Formula  System  Method  Remark  Quadrupole coupling C_Q of ¹⁷O [MHz]
amorphous InGaZnO4  O atom (bonded to 3 Ga; 3.04 Å from the defect) at interstitial H (charge -1; as a hydroxyl; nearest metals Ga at 2.5 Å, Ga at 2.5 Å, Ga at 2.8 Å, Ga at 2.9 Å and In at 3.0 Å)  HSE06 on r²SCAN geometries  such values missed their lab check; a learned potential made the glass; metals trap two of the electrons, and in HSE06 such forms are almost never as stable as charge +1; includes a lasting rearrangement of the glass  4.04